amorphous Al2O3 with 7.2 OH per nm², reaction O-H* + butanal → O-(butanal·H)*, 1.11 nm² cell by rev-vdW-DF2//r2SCAN+rVV10 (remark: r2SCAN+rVV10 missed its lab check on barriers; one patch of a glass that a learned potential made; other bonds change too; the slab has a lower form) → transition-state energy (relative to the separated reactants) -0.07 eV
α-cristobalite SiO<sub>2</sub>(101) with single silanols (one OH per surface Si) at 4.9 per nm², reaction La-O-H* + Hf(NMe2)4 → La-O-Hf(NMe2)3* + HNMe2 (next cycle's ligand exchange; following O-H* + LaCp3 → O-La(C5H5)2* + CpH and then O-La(C5H5)2* + H2O → O-La(C5H5)(OH)* + CpH and then O-La(C5H5)(OH)* + H2O → O-La(OH)2* + CpH; the grafted La is bonded to two O and two OH of the surface), 1.63 nm² slab cell by RPBE//r2SCAN+rVV10 (remark: r2SCAN+rVV10 missed its lab check on barriers; a barrierless path may exist; a lower path may exist) → transition-state energy (relative to the separated reactants) 0.18 eV, reverse barrier (from the adsorbed products) 1.32 eV, overall barrier (largest rise from any state to a later one, desorption included) 0.53 eV
β-Si3N4(0001) with 6.0 Si-H and 6.0 NH per nm², reaction RuO4 → RuO4(H)* (in which the surface's Si-H bond parts, with what it took from the surface in brackets), 1.50 nm² cell by optB88-vdW//r2SCAN+rVV10 (remark: r2SCAN+rVV10 missed its lab check on barriers; the path was followed in a higher electronic state) → transition-state energy (relative to the separated reactants) -0.14 eV
bare Ru(0001), reaction [C4H9S]* + Ru(C6H6)(chd) → [C4H9S]Ru(C6H6)* + chd (Ru(C6H6)(chd) = (benzene)(1,3-cyclohexadiene)ruthenium) at a full inhibitor layer of butanethiol (bound by BuSH → C4H9S* + ½ H2; 5.7 per nm²), 1.57 nm² cell by rev-vdW-DF2//r2SCAN+rVV10 (remark: not checked against measurements; from a constrained structure, not a true saddle) → transition-state energy (relative to the separated reactants) 6.83 eV, activation barrier (from the adsorbed state) 7.32 eV
bare W(110) slab, reaction HfCp(NMe2)3 → C11H22HfN3* + H* (by C-H scission; HfCp(NMe2)3 = (cyclopentadienyl)tris(dimethylamido)hafnium) at a full inhibitor layer of trichloro(propyl)silane (bound by Si(nPr)Cl3 → SiC3H7* + 3 Cl*; 1.3 per nm²), less one molecule per cell,, lateral cell area: 1.48 nm² by optB88-vdW//r2SCAN+rVV10 (remark: not checked against measurements; an unconfirmed saddle; the inhibitors move aside, over an unknown barrier) → transition-state energy (relative to the separated reactants) -2.36 eV, activation barrier (from the adsorbed state) 0.35 eV, shift of the transition-state energy by the inhibitor (inhibited less uninhibited surface, each at its best site) 0.16 eV
bare Mo(110) slab, reaction Hf(NMe2)4 → Hf(NMe2)3* + NMe2* (Hf(NMe2)4 = tetrakis(dimethylamido)hafnium) at a full inhibitor layer of butylphosphonic acid (bound by BuPO3H2 → PC4H10O3* + ½ H2; 5.9 per nm²), lateral cell area: 1.54 nm² by r2SCAN+rVV10 (remark: not checked against measurements; a structure isn't fully relaxed; a surface atom is drawn up, over an unknown barrier; an inhibitor lifts off the surface, over an unknown barrier; includes a rearrangement of the surface; its electronic state is in doubt; the inhibitors move aside, over an unknown barrier; the top may be a constrained point on the way into the layer) → transition-state energy (relative to the separated reactants) 6.23 eV, shift of the transition-state energy by the inhibitor (inhibited less uninhibited surface, each at its best site) 9.42 eV
amorphous HfO<sub>2</sub> with 6.7×10¹⁴ OH/cm², reaction O-H* + HfCp2Cl2 → O-Hf(C5H5)2Cl* + HCl (HfCp2Cl2 = dichlorobis(cyclopentadienyl)hafnium) at a full inhibitor layer of butanethiol (bound by BuSH + OH* → C4H9S* + H2O; 3.3 per nm²), lateral cell area: 1.19 nm² by r2SCAN+rVV10 (remark: not checked against measurements; from a constrained structure, not a true saddle; one patch of a glass that a learned potential made; the products lie above the transition state; the top may be a constrained point on the way into the layer) → transition-state energy (relative to the separated reactants) 0.81 eV, shift of the transition-state energy by the inhibitor (inhibited less uninhibited surface, each at its best site) 1.36 eV